DFT results

Formula, Symmetry, Theory, Result
Sr2Mg3Zn4, "Cmce, no. 64", r2SCAN, 4d-projected local density of states at the Fermi level per eV per strontium atom 0.80; 3d-projected local density of states at the Fermi level per eV per zinc atom 0.005
Nb3Fe8Ga, "R3m, no. 160", r2SCAN, 4d-projected local density of states at the Fermi level per eV per niobium atom 1.29; 3d-projected local density of states at the Fermi level per eV per iron atom 0.57; 4s-projected local density of states at the Fermi level per eV per gallium atom 0.018; 4p-projected local density of states at the Fermi level per eV per gallium atom 0.28
MgPt2In3, Pmc21, r2SCAN, 5d-projected local density of states at the Fermi level per eV per platinum atom 0.16; 5s-projected local density of states at the Fermi level per eV per indium atom 0.061; 5p-projected local density of states at the Fermi level per eV per indium atom 0.25
Ca3Mg4Cu2, "C2/m, no. 12", r2SCAN, 3d-projected local density of states at the Fermi level per eV per calcium atom 0.75; 3d-projected local density of states at the Fermi level per eV per copper atom 0.050
V6RuSi, "Pm-3, no. 200", r2SCAN, 3d-projected local density of states at the Fermi level per eV per vanadium atom 0.83; 4d-projected local density of states at the Fermi level per eV per ruthenium atom 0.27; 3p-projected local density of states at the Fermi level per eV per silicon atom 0.097
BaY4S6, Cmcm, r2SCAN, 5d-projected local density of states at the Fermi level per eV per barium atom 0.098; 4d-projected local density of states at the Fermi level per eV per yttrium atom 0.67; 3p-projected local density of states at the Fermi level per eV per sulfur atom 0.064
Ca2AgSn8, "P4/mmm, no. 123", r2SCAN, 3d-projected local density of states at the Fermi level per eV per calcium atom 0.31; 4d-projected local density of states at the Fermi level per eV per silver atom 0.092; 5s-projected local density of states at the Fermi level per eV per tin atom 0.096; 5p-projected local density of states at the Fermi level per eV per tin atom 0.41
MgPd6As2, C2/m, r2SCAN, 4d-projected local density of states at the Fermi level per eV per palladium atom 0.33; 4s-projected local density of states at the Fermi level per eV per arsenic atom 0.11; 4p-projected local density of states at the Fermi level per eV per arsenic atom 0.50
V5Mo2, C2/m, r2SCAN, 3d-projected local density of states at the Fermi level per eV per vanadium atom 1.18; 4d-projected local density of states at the Fermi level per eV per molybdenum atom 0.50
Sr2Ag2Zn15, "R-3m, no. 166", r2SCAN, 4d-projected local density of states at the Fermi level per eV per strontium atom 0.81; 4d-projected local density of states at the Fermi level per eV per silver atom 0.041; 3d-projected local density of states at the Fermi level per eV per zinc atom 0.008
Zr4Co3Ga16, "P4/mmm, no. 123", r2SCAN, 4d-projected local density of states at the Fermi level per eV per zirconium atom 0.72; 3d-projected local density of states at the Fermi level per eV per cobalt atom 0.67; 4s-projected local density of states at the Fermi level per eV per gallium atom 0.035; 4p-projected local density of states at the Fermi level per eV per gallium atom 0.14
LaNiAs, "I4_1md, no. 109", r2SCAN, 5d-projected local density of states at the Fermi level per eV per lanthanum atom 0.66; 4f-projected local density of states at the Fermi level per eV per lanthanum atom 0.067; 3d-projected local density of states at the Fermi level per eV per nickel atom 0.38; 4s-projected local density of states at the Fermi level per eV per arsenic atom 0.006; 4p-projected local density of states at the Fermi level per eV per arsenic atom 0.21